According to r²SCAN, an O atom (bonded to 1 In and 2 Ga; 3.10 Å from the defect) at an O vacancy (charge 0; the missing O was bonded to 3 In and 1 Ga; nearest metals In at 1.5 Å, In at 2.1 Å, In at 2.4 Å, Ga at 2.8 Å and In at 3.7 Å) in amorphous InGaZnO4 (cooled at 270 K/ps) (remark: not checked against measurements; a learned potential made the glass; with the core hole its sign may differ) has an initial-state O 1s binding-energy shift (relative to its element's mean in the defect-free film) of 0.26 eV and an initial-state O 1s binding-energy shift (relative to the same atom without the defect) of -0.01 eV.
At the HSE06 level, a substitutional vanadium atom in C (Fd-3m) (μ<sub>i</sub> = μ<sub>i</sub>(pure element) for every species) (remark: a hybrid suits this metal reservoir poorly; not checked against measurements) shows a formation energy with Fermi level in mid gap of 8.18 eV, a most stable charge with Fermi level in mid gap of 0.00 e, a formation energy with Fermi level at valence band top (charge +1) of 6.87 eV, a formation energy with Fermi level at valence band top (charge 0) of 8.18 eV and a formation energy with Fermi level at valence band top (charge -1) of 11.18 eV.
At the LDA level, vacancy-compensated Sr-doped Pca2₁ ZrO<sub>2</sub>, Sr on 6.25% of cation sites and vacancies on 3.12% of O sites (single-domain (111) epitaxial film at -2% in-plane biaxial strain, single Zr<sub>30</sub>Sr<sub>2</sub>O<sub>62</sub> SQS, 1 ∥ long axis, 3 ∥ polarization defined relative to the fluorite phase) (remark: not checked against measurements; the polar phase is strongly distorted; functionals disagree widely) shows a piezoelectric constant d33,f of a clamped film (along its normal) of -2.23 pm/V.
At the r²SCAN level, Ag at an interstitial site (Ag<sub>i</sub>) in alpha-quartz SiO<sub>2</sub> (M<sub>tot</sub> = 0 μ_B at q = +1, M<sub>tot</sub> = 1 μ_B at q = 0) (remark: one charge is never the lowest (negative U); one vibration describes it poorly; such values missed their lab check) shows a Huang Rhys factor (charge +1, from the geometry of charge 0) of 150, an effective phonon energy (charge +1, along the +1/0 configuration coordinate) of 13 meV, an effective phonon energy (charge 0, along the +1/0 configuration coordinate) of 12 meV and an emission width at 0 K (hole capture at charge 0) of 0.56 eV.